Computed values

## Mg6Bi2N (space group Fm-3m)
WC results
density of states within about 0.2 eV of the Fermi level: 0.292 states/eV per atom

## Zn2Mg2SeTe3 (space group R3m)
evGW@r2SCAN results
calculated smallest direct gap: 3.095 eV

## Ca2Mg2PAsI2 (space group P2/m)
r2SCAN results
volume: 28.1 Å³/atom

## HfZr3SSe7 (space group P3m1)
LDA results
formation energy: -1.40 eV/atom

## CaMg2Pd3 (space group P4/mmm)
LDA results
remark: doubtful
density of states within about 0.2 eV of the Fermi level: 0.374 states/eV per atom

## SrWO4 (space group I41/a), on the lattice of BaWO4
r2SCAN results
mean distance to the nearest neighbour: 1.952 Å
mean distance from the Sr site to its 8 nearest neighbours: 2.760 Å

## Sc2In2GaN5 (space group R3m)
PET-OMAD-S+D3(BJ) (machine-learned potential) results
elastic constant C44: 90.46 GPa
Poisson's ratio (Hill average): 0.285
longitudinal speed of sound in a polycrystal: 7.029 km/s
transverse speed of sound in a polycrystal: 3.854 km/s
elastic Debye temperature: 573.4 K

## CdIn5 (space group P4/mmm)
r2SCAN results
density of states within about 0.2 eV of the Fermi level: 0.434 states/eV per atom

## Cs2KYNb2O8 (space group P3m1)
SevenNet-l3i5 (machine-learned potential) results
volume: 20.6 Å³/atom

## NaBiHf2O6 (space group R3)
SevenNet-0 (machine-learned potential) results
lowest optical phonon at the zone centre (negative if imaginary): 101.0 cm⁻¹

## CsRbH2Se2 (space group P1)
MACE-MPA-0 (machine-learned potential) results
remark: doubtful: it relaxed to a cell whose proportions differ from the given one's by over 8%
volume: 31.4 Å³/atom

## Pb2CdSe2Te (space group P-3m1)
PBEsol results
volume: 27.8 Å³/atom